Simulation summary

Task: estimate the r²SCAN result for Ta at the (21-31) twin boundary in hcp Ru (on the most open Ru site of the GB, 1 solute/0.93 nm²) (remark: this method missed its lab check).
Answer: energy change on moving the solute from a substitutional site in bulk Ru to the segregation site -0.58 eV

Task: estimate the RPBE result for Co-doped Ru(0001)/bcc Ta(110) coincidence interface (one solute per 0.76 nm² of interface, lattice-matched at 6:5 surface cells with a 19.5° twist, mismatch strain of 0.2% and -1.8% taken up by Ta) (remark: not checked against measurements; an idealized interface, with no sites tried inside the Ta).
Answer: minimum segregation energy over all sites, relative to a substitutional site in bulk Ru (negative if bound) -0.21 eV

Q: What does r²SCAN give for tantalum segregated at the Ru(0001)∥TiN(001) coincidence interface (substituting on the most open Ru site, one solute atom per 1.01 nm², matched at 16:11 surface cells, rotated by 4.3°, TiN strained by 3.1% and -0.2%) (remark: not checked against measurements; an idealized interface, with no sites tried inside the TiN)?
A: The energy change on moving the solute from a substitutional site in bulk Ru to the segregation site is -0.51 eV.

Task: estimate the RPBE result for magnesium at the coincidence interface joining Ru(0001) to β-Si3N4(0001) (A = 1.58 nm² per solute, coincidence lattice of 25:3 surface meshes, azimuthal rotation 30°, Si3N4 strained by 2.6% and 2.6%) (remark: not checked against measurements; an idealized interface, with no sites tried inside the Si3N4).
Answer: minimum segregation energy over all sites, relative to a substitutional site in bulk Ru (negative if bound) -1.68 eV

Q: What does PBEsol give for Cu-segregated Ru(0001)/wz-AlN(000-1) coincidence interface, N-terminated (A = 0.76 nm² per solute, coincidence lattice of 4:3 surface meshes, azimuthal rotation 30°, AlN strained by 0.5% and 0.5%) (remark: not checked against measurements; an idealized interface, with no sites tried inside the AlN)?
A: The minimum segregation energy over all sites, relative to a substitutional site in bulk Ru (negative if bound) is -0.67 eV.

Q: What does PBEsol give for Ti-segregated Ru(0001)/α-quartz SiO2(0001) coincidence interface, O-terminated (A = 0.82 nm² per solute, coincidence lattice of 13:4 surface meshes, azimuthal rotation 13.9°, SiO2 strained by -0.9% and -0.9%) (remark: not checked against measurements; an idealized interface, with no sites tried inside the SiO2; a lower, rearranged form isn't counted)?
A: The minimum segregation energy over all sites, relative to a substitutional site in bulk Ru (negative if bound) is -2.35 eV.

Q: What does RPBE give for Al at the Ru(0001)/Ta-terminated WC-type TaN(0001) coincidence interface (A = 1.01 nm² per solute, coincidence lattice of 16:13 surface meshes, azimuthal rotation 13.9°, TaN strained by 2.2% and 2.2%) (remark: not checked against measurements; an idealized interface, with no sites tried inside the TaN)?
A: The minimum segregation energy over all sites, relative to a substitutional site in bulk Ru (negative if bound) is -0.30 eV.